Within DFT-r2SCAN, Ho₄CoCd (F4̄3m) is found to have an average Bader charge of Ho of 0.90 e, an average Bader charge of Co of -2.19 e and an average Bader charge of Cd of -1.35 e.

Ba2Ag2Al3 (C2/m) was studied in DFT-r2SCAN, where its average Bader charge of Ba equals 1.21 e, its average Bader charge of Ag equals -1.29 e and its average Bader charge of Al equals 0.05 e.

Within DFT-r2SCAN, V₃Ir₄Zn (P4/mmm) is found to have an average Bader charge of V of 1.26 e, an average Bader charge of Ir of -1.07 e and an average Bader charge of Zn of 0.50 e.

Within r2SCAN+U, marsturite (NaCaMn₃Si₅O₁₄(OH)) is found to have an average Bader charge of Na of 0.89 e, an average Bader charge of Ca of 1.64 e, an average Bader charge of Mn of 1.58 e, an average Bader charge of H of 0.65 e, an average Bader charge of Si of 3.32 e and an average Bader charge of O of -1.63 e.

pyrochlore NaSbO₃ was studied in DFT-r2SCAN, where its average Bader charge of Na equals 0.90 e, its average Bader charge of Sb equals 3.12 e and its average Bader charge of O equals -1.34 e.

LaYMo₂Si₂C (Cm) was studied in DFT-r2SCAN, where its average Bader charge of La equals 1.46 e, its average Bader charge of Y equals 1.73 e, its average Bader charge of Mo equals 0.30 e, its average Bader charge of Si equals -1.05 e and its average Bader charge of C equals -1.69 e.

Within r2SCAN+rVV10, GeVSe₃ (P2₁/m) is found to have an average Bader charge of Ge of 0.85 e, an average Bader charge of V of 1.37 e and an average Bader charge of Se of -0.74 e.

AuZn₂Ga₈ (C2/m) was studied in DFT-r2SCAN, where its average Bader charge of Au equals -0.95 e, its average Bader charge of Zn equals 0.23 e and its average Bader charge of Ga equals 0.06 e.

Tl2Pt(IO3)6 (R-3) was studied in DFT-r2SCAN, where its average Bader charge of Tl equals 0.86 e, its average Bader charge of Pt equals 1.72 e, its average Bader charge of I equals 2.67 e and its average Bader charge of O equals -1.08 e.

Within DFT-r2SCAN, ordered Rb₀.₅Li₀.₅F (C2/c) is found to have an average Bader charge of Rb of 0.89 e, an average Bader charge of Li of 0.90 e and an average Bader charge of F of -0.90 e.

MgCr2O2(PO4)2 (P1) was studied in r2SCAN+U, where its average Bader charge of Mg equals 1.78 e, its average Bader charge of Cr equals 2.14 e, its average Bader charge of P equals 3.89 e and its average Bader charge of O equals -1.38 e.

Zn₂SiS₄ (I4̄2m) was studied in DFT-r2SCAN, where its average Bader charge of Zn equals 0.98 e, its average Bader charge of Si equals 2.70 e and its average Bader charge of S equals -1.16 e.

Within r2SCAN+rVV10, Rb2TlPuSe4 (P2/m) is found to have an average Bader charge of Rb of 0.79 e, an average Bader charge of Tl of 0.74 e, an average Bader charge of Pu of 1.81 e and an average Bader charge of Se of -1.03 e.

Sr₂PtZn₃Ga₄ (P4̄m2) was studied in DFT-r2SCAN, where its average Bader charge of Sr equals 1.38 e, its average Bader charge of Pt equals -1.25 e, its average Bader charge of Zn equals -0.25 e and its average Bader charge of Ga equals -0.19 e.

hexagonal La₂O₃ (P3̄m1) was studied in DFT-r2SCAN, where its average Bader charge of La equals 2.09 e and its average Bader charge of O equals -1.39 e.

Within DFT-r2SCAN, LaZn₃As₃ (Ama2) is found to have an average Bader charge of La of 1.64 e, an average Bader charge of Zn of 0.57 e and an average Bader charge of As of -1.11 e.